First-principles data

Compound, System, Functional, Remark, Result
the gas-phase dissociation NbO(OH)(OiPr)2 → NbO(OiPr)2 + OH, -, PBE0-D3(BJ)//ωB97X-D3(BJ), not checked against measurements, energy required to break the bond at T = 0 K 5.01 eV
borosilicate glass with four B to 15 Si (modelled as Si30B8O72), "one N2 molecule, at one cell's lowest site, centred 3.52 Å from the nearest atom of the undisturbed glass, closest contact N to O 3.24 Å", r2SCAN on r2SCAN+rVV10 geometries, not checked against measurements; the glass is a bond-switching model, "E_sol (vs. free gas, < 0 if bound) -0.11 eV"
the reaction RuCl2(CO)3* + Si(CH3)3* → RuCl(CO)3* + SiCl(CH3)3* on Ru(0001), -, harmonic transition-state theory on rev-vdW-DF2, this method missed its lab check on barriers; a ligand is bound by another atom than usual; an earlier saddle may be higher, "log10(k_rev/s⁻¹) at 300 °C, per site at unit coverages 2.5"
aqueous cleavage of the Si-O bond of Si(OH)3-OH by water (helped by F⁻), "associative attack at 1 molar etchant, with 3 more water molecules included explicitly", DLPNO-CCSD(T)/CBS//B3LYP-D4 plus ωB97M-V/SMD solvation, this method missed its lab check, "product-complex free energy at 25 °C, referenced to the free reactants 10.6 kJ mol⁻¹"